Computed values

Within rev-vdW-DF2, Ti(N(CH3)2)2Cl2 adsorbed on Si-terminated C54-TiSi2(111) precovered with 8.8 Si per nm² (A = 1.82 nm²) (remark: the search may have missed a lower arrangement of the layer) is found to have a net Bader charge of the adsorbate of -0.04 e, an adsorbate-induced work function change of 0.05 eV and a highest harmonic vibrational frequency of the adsorbate of 3011 cm-1.

interstitial O near the interface of amorphous HfO2 on amorphous InGaZn4O7 (1.6 Å into the amorphous HfO2 from interface 2, bonded to 1 O at charge +2, bonded to 1 Hf + 1 In + 2 Zn at charge -2) was studied in HSE06 (remark: one site in one model; a metastable level; the defect moves or rebonds away from this site; its depth differs with its charge; this method missed its lab check; includes rebonding), where its mass-weighted atomic displacement on charge capture or emission, ΔQ (0/-1) equals 18.1 amu^½ Å.

Within HSE06 on r2SCAN+rVV10 geometries, cubic zinc-blende BeO with 4.17% of the cations substituted by Zn (stress-free, Be46Zn2O48 SQS supercell, one configuration) (remark: not checked against measurements) is found to have a highest occupied level relative to that of the wurtzite phase, aligned at the anions of -0.03 eV and a ΔEc relative to wurtzite (anion-aligned) of -0.14 eV.

Within r2SCAN, the bound O–vacancy pair, with the vacancy on the Co site, in CoSi2 (cobalt disilicide) [#225] (nearest neighbors of O: 2 Si) (remark: not checked against measurements) is found to have an interstitial O–vacancy binding energy without zero-point correction (positive = attractive) of 1.23 eV and an E_bind(O_i–vacancy) incl. ZPE (attraction positive) of 1.23 eV.

Within PBEsol ΔSCF on HSE06 geometries, an O atom (bonded to 2 Si at 1.60 Å with an angle of 164°; 5.5 Å from the defect's centre; 3.6 Å into the amorphous SiO2 from the interface) at interstitial H (charge +1; 4.8 Å into the amorphous SiO2 from the interface) in a stack of SiO2-capped Si0.75Ge0.25(001) pseudomorphically strained to silicon (remark: atoms' shifts narrowly missed their lab check; one small model of the interface; the alloy is an ordered stand-in) is found to have an O 1s CLS vs. mean BE inside defect-free a-SiO2 of 0.47 eV, an initial-state part of ΔEB(O 1s) w.r.t. the mean EB of interior sites in amorphous SiO2 with the defect absent of 0.50 eV and a core-hole relaxation contribution to the O 1s chemical shift vs. the defect-free a-SiO2 interior average of -0.03 eV.

The O atom (of those within 4 Å) whose 1s level changes most at an O vacancy (charge +2) in InGaZnO4 (amorphous, low density, 5.24 g/cm³) was studied in r2SCAN with a full core hole (remark: such values missed their lab check; a learned potential made the glass; some sites aren't minima in HSE06; most sites include a lasting rearrangement of the glass), where its site-averaged O K-edge XANES onset energy (35 sites, 0.25 Mb cross-section criterion, 1 eV broadening, energy scale aligned with the measured ZnO peak) equals 531.64 eV, its lowest site-resolved O K-edge NEXAFS onset (35 sites, threshold of 0.25 Mb, spectra broadened by 1 eV and calibrated to the experimental peak of ZnO) equals 530.27 eV, its upper end of the range of oxygen K-edge onsets across 35 sites (defined at 0.25 Mb, 1 eV spectral broadening, energy axis calibrated with the measured ZnO peak) equals 532.52 eV, its 1σ width of the distribution of O K-edge absorption onset energies over 35 sites equals 0.60 eV, its O K-edge XANES onset at 0.25 Mb (mean of the 3 sites with 1 Ga and 2 Zn nearest neighbours, broadened by 1 eV, energy scale aligned to the measured ZnO peak) equals 531.53 eV and its O K-edge XANES onset at 0.25 Mb (mean of the 3 sites with 2 In and 1 Ga nearest neighbours, broadened by 1 eV, energy scale aligned to the measured ZnO peak) equals 531.57 eV.

Within PW6B95-D3(BJ)//ωB97X-D3(BJ), the gas-phase protolysis of SiI(CH3)2(N(CH3)2) with HI to SiI2(CH3)(N(CH3)2) + CH4 is found to have an enthalpy change from reactants to products at 298 K of -82.6 kJ mol⁻¹.

the reaction N2H4* → NH2NH* + H* on Ru(10-15) precovered with 1.8 (EtCp) per nm² (1.69 nm² cell) was studied in rev-vdW-DF2, where its dTS(N-H), breaking bond equals 1.52 angstrom, its magnitude of the imaginary vibrational wavenumber at the saddle point, slab kept rigid equals 1083 cm-1, its net Bader charge of the adsorbate at the transition state equals -0.24 e and its ΔZPE‡ (forward) equals -0.26 eV.

the gas-phase protonolysis TS for MoOCl4 + HBr → MoOBrCl3 + HCl (via the spin-singlet route) was studied in ωB97X-D3(BJ), where its imaginary frequency magnitude equals 400 cm-1 and its total Hirshfeld charge of the reactant 1 fragment equals 0.13 e.

a single P adatom on Ag(100) was studied in PBEsol (remark: not checked against measurements), where its adatom binding energy relative to the free atom (negative = bound) equals -4.030 eV.

a single Cu adatom on the Al(111) surface was studied in transition-state theory on RPBE with r2SCAN+rVV10's prefactor (remark: the same calculation in r2SCAN+rVV10 missed its lab check on barriers; only a scale, as the barrier is under 3 kT), where its jump rate per path along the easiest diffusion direction at 25 °C equals 4.8e+11 s⁻¹, its jump rate per path along the easiest diffusion direction at 100 °C equals 6.7e+11 s⁻¹, its jump rate per path along the easiest diffusion direction at 250 °C equals 9.8e+11 s⁻¹ and its jump rate per path along the easiest diffusion direction at 400 °C equals 1.2e+12 s⁻¹.

H_i near the SiO2/Si-strained Si0.5Ge0.5(001) interface (1.1 Å into the amorphous SiO2 from interface 2, bonded to 2 Si at charge +1, bonded to 1 Si at charge -1, Fermi level at the VBM of Si0.5Ge0.5, against H2 molecules) was studied in r2SCAN (remark: one site in one model; its rebonding leaves an atom further out short of a bond; its depth differs with its charge; not checked against measurements), where its E_form(q = -1) equals 1.13 eV.

Cleavage along a (100) plane doped with Sn at Mo sites in Mo (molybdenum) [#229] (Γ_Sn = 2.52 nm⁻² (1 per 4 primitive 2D cells), cell charge q = 0, cleaved between atomic planes spaced by 1.58 Å) was studied in RPBE on rescaled r2SCAN geometries (remark: not checked against measurements; may be of another magnetic state), where its ideal work of separation to form two relaxed surfaces equals 4.82 J/m².

The reaction AlCl3(g) → AlCl2* + Cl* (dissociative adsorption; AlCl2 goes to the N atom and Cl to the In atom) at two top atoms that face each other across a trough (bare In and bare N) on clean (10-10) surface of InN (surface supercell of 1.61 nm²) was studied in r2SCAN+rVV10 (remark: not checked against measurements), where its E_ads of the unreacted molecule (negative = bound) equals -3.82 eV and its E_rxn (product vs. separated reactants) equals -3.99 eV.

The Co_{i} defect in zinc blende silicon carbide (q = +1, spin state 2S = 2) was studied in r2SCAN + T-matrix (remark: not checked against measurements; the defect's scattering is probably a little low; a charged defect's resonance can depend on the cell's size; leaves out scattering by the defect's spin or reorientation), where its lowest frequency of resonant phonon scattering, identified from phase shifts, sharp or broad equals 4.0 THz.

Within transition-state theory on r2SCAN+rVV10, the reaction Si-H + H2 → Si-H + H2 of one molecule with one Si-H bond in amorphous silicon nitride with excess silicon and 13 at.% incorporated H (SiN:H, simulated as Si52N56H16) (one representative scissile bond of 1.48 Å, first coordination shells: 1 H and 3 N around the attacked Si, 1 Si around the leaving H) (remark: not checked against measurements; the glass is a bond-switching model; other bonds change too; may be several orders of magnitude too high; no tunnelling or back reaction) is found to have a base-10 logarithm of the unimolecular rate constant in s⁻¹ for reaction of the pre-reactive complex at 25 °C of -30.8 and a log10 of the reaction rate per bond in s⁻¹ at 25 °C, in equilibrium with the gas at 1 bar of -35.2.

HfO2 (polar orthorhombic Pca2₁) doped with Sc on 6.25% of the cation sublattice and charge-balanced by vacancies on 1.56% of O sites (epitaxial constraint: polar phase (001), biaxial strain -1%, orientation of lowest energy for this phase, 1 SQS, Hf30Sc2O63) was studied in PBEsol (remark: not checked against measurements), where its shortest edge length of the pseudo-cubic unit cell equals 4.967 angstrom, its median of the three pseudocubic lattice parameters equals 5.087 angstrom and its longest pseudocubic axis equals 5.169 angstrom.

Within LAK on r2SCAN geometries, an O atom (bonded to 2 In and 2 Zn at 1.97 to 2.20 Å) in a-InZnO (In:Zn = 1:1) (no defects, quench #7) (remark: such values missed their lab check; a learned potential made the glass) is found to have a C_Q(¹⁷O) of -2.02 MHz.

Within r2SCAN+rVV10, the ligand transfer F* + Sn(acac)2 → acac* + SnF(acac), which hands acac to a top Al atom (originally bonded to 5 F) on amorphous form of AlF3 (cell area 1.39 nm²) (remark: not checked against measurements; one site of one small amorphous model) is found to have a relative energy of the most stable bound configuration found, referenced to the separated reactants of -3.02 eV and a reaction energy from the most stable bound state found to the separated products of 2.40 eV.

An ordered monolayer of the alcohol C8H18O (R-OH → RO* + H*, R = octyl, H* on a surface anion) on adsorbate-free monoclinic ZrO2(-111) surface was studied in BEEF-vdW on rev-vdW-DF2 geometries (remark: not checked against measurements; a small difference, which magnifies errors; at one density or more, protons moved, so the layer isn't quite the equation's product), where its incremental reaction energy per added molecule (2.25 → 4.51 nm⁻², negative if exothermic) equals -1.2 eV.

Within LAK on r2SCAN geometries, an In atom (neighbours O at 2.10, 2.12, 2.18, 2.24, 2.26 and 2.44 Å; nearest metal Ga at 3.06 Å; 4.8 Å from the defect) at an O vacancy with one H 3.2 Å away (charge 0; as H on metal; the missing O was bonded to 1 In and 2 Ga; the metals nearest to the vacant site are In at 1.6 Å, Ga at 2.0 Å, Ga at 2.7 Å, Ga at 3.5 Å and In at 3.7 Å) in a-InGaO (In:Ga = 1:1) (remark: a learned potential made the glass; this form is never the stable one in HSE06) is found to have a l = 0 component of the spin population in the atom's PAW augmentation sphere of 0.002 electrons, an on-site p spin magnetisation within the PAW radius of 0.001 electrons and a nd↑ − nd↓ in the atom's PAW sphere of 0.001 electrons.

The reaction O-H* + VO(OiPr)3 → O-VO(OiPr)2* + iPrOH (first ligand exchange) on monoclinic HfO2(-111) with hydroxyl coverages of 2.3 OH/nm² (terminal) and 2.3 OH/nm² (bridging) (surface supercell of 1.31 nm²) was studied in r2SCAN+rVV10, where its bond distance of the new V-O bond in the product state equals 1.72 angstrom.

Within rev-vdW-DF2, an adlayer of CN on Al-terminated NiAl(100) (1.0 nm² cell) is found to have a work function at a coverage of 1.0 per nm² of 4.33 eV, a layer-averaged Bader charge of the adsorbates at a surface density of 1.0 nm⁻² of -2.53 e, a work function at a coverage of 3.0 per nm² of 4.69 eV, a layer-averaged Bader charge of the adsorbates at a surface density of 3.0 nm⁻² of -2.47 e, a work function at a coverage of 4.0 per nm² of 4.93 eV and a layer-averaged Bader charge of the adsorbates at a surface density of 4.0 nm⁻² of -1.82 e.

Within TASK, Ni3Sn4 [C2/m] (remark: not checked against measurements) is found to have a spin-summed Fermi surface area of 21.4 Å⁻², a mean Fermi velocity vF of 7.33 ×10⁵ m/s and a density of states at the Fermi level of 0.358 states/(eV atom).